First-principles data

- BaAgScSe3 (space group Pnma): r2SCAN+rVV10 shifted to the HSE06 gap refractive index at long wavelengths 2.67, electronic permittivity 7.12, refractive index at 589 nm 2.97, birefringence at long wavelengths 0.087, birefringence at 589 nm 0.187, onset of direct absorption at 1 per μm 1.85 eV
- K2GaAs2 (space group P21/c): r2SCAN+rVV10 shifted to the HSE06 gap refractive index at long wavelengths 2.52, electronic permittivity 6.35, refractive index at 589 nm 3.01, birefringence at long wavelengths 0.691, birefringence at 589 nm 1.239, onset of direct absorption at 1 per μm 1.91 eV
- iodosyl sulfate (space group C2/c): r2SCAN+rVV10 shifted to the HSE06 gap refractive index at long wavelengths 2.16, electronic permittivity 4.68, refractive index at 589 nm 2.29, birefringence at long wavelengths 0.498, birefringence at 589 nm 0.600, Abbe number 11
- CsNaGa2Cl8 (space group R-3): r2SCAN+rVV10 shifted to the HSE06 gap refractive index at long wavelengths 1.68, electronic permittivity 2.82, refractive index at 589 nm 1.70, birefringence at long wavelengths 0.008, birefringence at 589 nm 0.008, Abbe number 46
- CdSnSBr2 (space group Cmcm): r2SCAN+rVV10 shifted to the HSE06 gap refractive index at long wavelengths 2.39, electronic permittivity 5.72, refractive index at 589 nm 2.54, birefringence at long wavelengths 0.078, birefringence at 589 nm 0.086, Abbe number 12
- CsKLiCl3 (space group Cmcm): r2SCAN+rVV10 shifted to the HSE06 gap refractive index at long wavelengths 1.57, electronic permittivity 2.46, refractive index at 589 nm 1.59, birefringence at long wavelengths 0.007, birefringence at 589 nm 0.007, Abbe number 50
- ZnTiSb2O6 (space group Pm): r2SCAN shifted to the HSE06 gap refractive index at long wavelengths 2.15, electronic permittivity 4.64, refractive index at 589 nm 2.23, birefringence at long wavelengths 0.139, birefringence at 589 nm 0.163, Abbe number 21
- RaSr2Sb2 (space group P-3m1): r2SCAN+rVV10 shifted to the HSE06 gap refractive index at long wavelengths 2.63, electronic permittivity 6.89, refractive index at 589 nm 3.32, birefringence at long wavelengths 0.040, birefringence at 589 nm 0.085, onset of direct absorption at 1 per μm 2.05 eV
- Na3Sc3GeO8 (space group R-3m): r2SCAN shifted to the HSE06 gap refractive index at long wavelengths 1.82, electronic permittivity 3.30, refractive index at 589 nm 1.85, birefringence at long wavelengths 0.131, birefringence at 589 nm 0.141, Abbe number 40
- ZnAl2Cl8 (space group C2/m): r2SCAN+rVV10 shifted to the HSE06 gap refractive index at long wavelengths 1.70, electronic permittivity 2.90, refractive index at 589 nm 1.72, birefringence at long wavelengths 0.041, birefringence at 589 nm 0.044, Abbe number 47
- CuFeI2Cl2 (space group C2): r2SCAN+U+rVV10 shifted to the HSE06 gap refractive index at long wavelengths 2.27, electronic permittivity 5.18, refractive index at 589 nm 3.11, birefringence at long wavelengths 0.156, birefringence at 589 nm 0.711, onset of direct absorption at 1 per μm 1.90 eV
- Na2SnF4 (space group C2/c): r2SCAN shifted to the HSE06 gap refractive index at long wavelengths 1.58, electronic permittivity 2.50, refractive index at 589 nm 1.61, birefringence at long wavelengths 0.027, birefringence at 589 nm 0.032, Abbe number 28
- C10H28Co2N2O18 (space group P-1): r2SCAN+U+rVV10 shifted to the HSE06 gap refractive index at long wavelengths 1.61, electronic permittivity 2.60, refractive index at 589 nm 1.63, birefringence at long wavelengths 0.125, birefringence at 589 nm 0.132, Abbe number 58
- RbTlGeI4 (space group I4mm): r2SCAN+rVV10 shifted to the HSE06 gap refractive index at long wavelengths 2.69, electronic permittivity 7.23, refractive index at 589 nm 2.91, birefringence at long wavelengths 0.469, birefringence at 589 nm 0.482, onset of direct absorption at 1 per μm 1.18 eV
- RbMnAuCl6 (space group C2): r2SCAN+U+rVV10 shifted to the HSE06 gap refractive index at long wavelengths 1.88, electronic permittivity 3.53, refractive index at 589 nm 2.11, birefringence at long wavelengths 0.389, birefringence at 589 nm 0.752, onset of direct absorption at 1 per μm 2.07 eV
- Ag3AuSe2 (space group I4132): r2SCAN shifted to the HSE06 gap refractive index at long wavelengths 3.39, electronic permittivity 11.5, refractive index at 589 nm 3.29, onset of direct absorption at 1 per μm 1.02 eV, calculated onset above band gap 0.13 eV, onset of direct absorption at 10 per μm 1.57 eV